Computed values

| formula | system | theory | remark | result |
|---|---|---|---|---|
| H-Si(111) surface with each top Si atom singly terminated | etch step (*Si)GeH2(OH) + H2O(g) → *SiH + GeH2(OH)2(g) (H2O breaking the last Ge-Si back bond), in-plane cell area of 1.15 nm² | r2SCAN+rVV10 | the reference surface relaxed to a lower form | ZPE(TS) − ZPE(adsorbed reactant) -0.04 eV; zero-point energy correction to the TS energy with respect to the isolated reactants 0.03 eV; ZPE correction to E_ads (before reaction) 0.07 eV; vibrational zero-point energy of the separated products relative to that of the separated reactants -0.01 eV |
| unpassivated Mo(110) surface | reaction F* + SiF3* → SiF4 (ligand's removal by a reducing agent's fragment; following SiF4 → SiF3* + F*; the grafted Si is bonded to three Mo of the surface), surface supercell of 1.12 nm² | r2SCAN+rVV10 | - | ZPVE correction to the activation barrier 0.00 eV; ΔZPE of reaction (to separated products) 0.04 eV |
| Si₀.₅Ge₀.₅(100)-(2×1), with one Cl on each dimer atom | etch step (*Si)2GeCl2 + Cl2(g) → (*Si)GeCl3 + *SiCl (Cl2 breaking the Ge-Si back bond; once the site has reacted with 1 Cl2), initial Ge site coordination: 2 Cl at 2.14/2.24 Å + 2 Si at 2.37/2.46 Å, A_cell = 1.22 nm² | r2SCAN+rVV10 | includes the strain of a crowded layer; one random arrangement of the alloy | zero-point vibrational energy correction to the barrier from the adsorbed state -0.01 eV; ZPE correction to the transition-state energy (vs. separated reactants) 0.00 eV; zero-point energy correction to the pre-reaction adsorption energy 0.01 eV; zero-point contribution to the reaction energy, referenced to the separated reactants and taken to the product 0.04 eV |
| fluorinated monoclinic ZrO2(-111), with 18.0 F per nm² | etch step *ZrF4 + HCl(g) → *ZrF4-Cl + H (on 1 O) (HCl splitting its H-Cl bond), at a site with one Zr that starts bonded to O at 1.97, O at 1.99, O at 2.24, F at 2.02, F at 2.07, F at 2.16 and F at 2.36 Å, 1.33 nm² cell | r2SCAN+rVV10 | the saddle may be that of another motion; the surface is metastable, as it has a lower form | ZPE(TS) − ZPE(adsorbed reactant) 0.09 eV; zero-point energy correction to the TS energy with respect to the isolated reactants 0.15 eV |
| α-cristobalite SiO₂(101) terminated by 4.9 non-geminal single silanol groups per nm² | reaction O-SiMe2(NMe2)* + HCOOH → O-SiMe2(O2CH)* + HNMe2 (co-reactant's ligand exchange; following O-H* + SiMe2(NMe2)2 → O-SiMe2(NMe2)* + HNMe2; the grafted Si is bonded to one O of the surface), surface supercell of 1.63 nm² | r2SCAN+rVV10 | the saddle may be that of another motion | zero-point correction to E_a from the adsorbed state 0.05 eV; ZPE correction to the transition state energy, referenced to the separated reactants 0.05 eV |
| H-covered InN(0001)-2×2 with N adatoms | reaction In(CH3)3(g) + H* → In(CH3)2* + CH4(g) (exchange with a surface group; the molecule's C atom bonds to the surface group's H atom, and the rest of the molecule stays on the surface) at a surface N adatom, 1.30 nm² cell | r2SCAN+rVV10 | - | zero-point correction to E_a from the adsorbed state -0.09 eV; ZPE correction to the transition state energy, referenced to the separated reactants -0.09 eV; ΔZPE_ads before reaction 0.00 eV; zero-point vibrational contribution to the energy of reaction, from isolated reactants to isolated products 0.00 eV |
| adsorbate-free GaAs(111)A in its (2×2) phase | reaction CBr4(g) → CBr3* + Br* (dissociative adsorption; CBr3 goes to the As atom and Br to the Ga atom) at two bonded surface atoms (bare Ga and bare As), surface supercell of 1.66 nm² | r2SCAN+rVV10 | - | zero-point correction to E_a from the adsorbed state -0.03 eV; ZPE correction to the transition state energy, referenced to the separated reactants -0.02 eV; ΔZPE_ads before reaction 0.01 eV |
| otherwise H-covered Si(001)-2×1 | reaction SiHCl3(g) → SiHCl2* + Cl* (dissociative adsorption; SiHCl2 goes to the As atom and Cl to the Si atom) at the two atoms of one dimer (bare Si and bare As), 2.36 nm² cell | r2SCAN+rVV10 | - | zero-point correction to E_a from the adsorbed state -0.01 eV; ZPE correction to the transition state energy, referenced to the separated reactants 0.00 eV; ΔZPE_ads before reaction 0.01 eV; ΔE_ZPE of the product state, referenced to the separated reactants 0.01 eV |
| Cl-passivated Ge(111) | reaction PH3(g) + Cl* → PH2* + HCl(g) (exchange with a surface group; the two bonds swap partners) at a surface Ge atom, surface supercell of 1.25 nm² | r2SCAN+rVV10 | the saddle covers only a later part of the step | zero-point correction to E_a from the adsorbed state -0.02 eV; ZPE correction to the transition state energy, referenced to the separated reactants 0.00 eV |
| hydroxylated rutile SnO2(110), with 4.7 terminal OH and 4.7 bridging OH per nm² | reaction O-H* + Sn(NMe2)4 → O-Sn(NMe2)3* + HNMe2 (first ligand exchange), 1.29 nm² cell | r2SCAN+rVV10 | sensitive to the slab's thickness | zero-point correction to E_a from the adsorbed state -0.02 eV; ZPE correction to the transition state energy, referenced to the separated reactants 0.02 eV; ΔZPE_ads before reaction 0.04 eV |
| H-passivated Si(001)-2×1, except at the reaction site, with a single Sb atom in the closest non-bonded top-layer site of the same type | reaction SiHCl3(g) → SiHCl2* + Cl* (dissociative adsorption) at the two atoms of one dimer (bare Si and bare Si), Sb without H, 2.36 nm² supercell | r2SCAN+rVV10 | - | zero-point correction to E_a from the adsorbed state -0.01 eV; ZPE correction to the transition state energy, referenced to the separated reactants 0.00 eV; ΔZPE_ads before reaction 0.01 eV; ΔE_ZPE of the product state, referenced to the separated reactants 0.03 eV |
| Rh(111) with 1.0 O per nm² on its terrace | etch step *Rh + *O → RhO(g) (the Rh is an adatom, and takes O from the terrace), 0.99 nm² cell | r2SCAN+rVV10 | its electronic state is in doubt; r2SCAN+rVV10's magnetism here may be an artefact | zero-point vibrational energy correction to the activation barrier -0.02 eV |